First-principles data

formula & space group & theory & magnetization M [μB/atom] \\
\hline
EuAuZn2Ge & I4mm & HSE06 & 1.43 \\